Within DFT-LDA, Au₃Cr in Pm3̄m (+1% biaxial strain in the (001) plane) (remark: doubtful) is found to have an E_MCA (positive: easy axis, negative: easy plane) of -0.071 meV atom⁻¹ and a MCA energy density (+ easy axis, − easy plane) of -0.708 MJ/m³. Within rVV10, MnFe4Co2Pt in I4/mmm (on the lattice of MnFe4Co2Ni) (remark: doubtful) is found to have an E_MCA (positive: easy axis, negative: easy plane) of 0.183 meV atom⁻¹ and a MCA energy density (+ easy axis, − easy plane) of 2.503 MJ/m³. ZnPt₆Fe in P4/mmm was studied in GGA-PBEsol (remark: doubtful), where its E_MCA (positive: easy axis, negative: easy plane) equals 0.021 meV atom⁻¹ and its MCA energy density (+ easy axis, − easy plane) equals 0.236 MJ/m³. Within DFT-LDA, Mn₂Zr₂CSn₂ in I4/mmm (remark: doubtful) is found to have an E_MCA (positive: easy axis, negative: easy plane) of 0.035 meV atom⁻¹, a MCA energy density (+ easy axis, − easy plane) of 0.364 MJ/m³ and an orbital moment of the most magnetic element of 0.023 μB. AuFeY₂ in P4/mmm (+1.5% biaxial strain in the (001) plane, other dimensions held) was studied in GGA-PBEsol (remark: doubtful), where its E_MCA (positive: easy axis, negative: easy plane) equals -0.193 meV atom⁻¹, its MCA energy density (+ easy axis, − easy plane) equals -1.482 MJ/m³ and its energy relative to the unstrained structure equals 3.710 meV atom⁻¹. In₃Ir₄Fe in P4/mmm (+2.4% biaxial strain in the (001) plane) was studied in DFT-LDA (remark: doubtful), where its E_MCA (positive: easy axis, negative: easy plane) equals 0.327 meV atom⁻¹ and its MCA energy density (+ easy axis, − easy plane) equals 3.381 MJ/m³. HfFe2In in P4/mmm was studied in GGA-PBEsol (remark: doubtful), where its E_MCA (positive: easy axis, negative: easy plane) equals 0.026 meV atom⁻¹. Within DFT-LDA, Ni₂Pd in P3̄m1 (remark: doubtful) is found to have an E_MCA (positive: easy axis, negative: easy plane) of 0.095 meV atom⁻¹ and a MCA energy density (+ easy axis, − easy plane) of 1.303 MJ/m³. Within GGA-PBEsol, IrCrCaGe₂ in I4̄m2 (remark: doubtful) is found to have an E_MCA (positive: easy axis, negative: easy plane) of 0.465 meV atom⁻¹ and a MCA energy density (+ easy axis, − easy plane) of 4.246 MJ/m³. InPt₅Co₄ in P4/mmm was studied in DFT-LDA (remark: doubtful), where its E_MCA (positive: easy axis, negative: easy plane) equals -0.133 meV atom⁻¹ and its MCA energy density (+ easy axis, − easy plane) equals -1.584 MJ/m³. Within GGA-PBEsol, InCoFe in I4mm (remark: doubtful) is found to have an E_MCA (positive: easy axis, negative: easy plane) of -0.030 meV atom⁻¹ and a MCA energy density (+ easy axis, − easy plane) of -0.353 MJ/m³. Within GGA-PBEsol, Pd₅Co₃ in P4/mmm (remark: doubtful) is found to have an E_MCA (positive: easy axis, negative: easy plane) of -0.069 meV atom⁻¹ and a MCA energy density (+ easy axis, − easy plane) of -0.839 MJ/m³.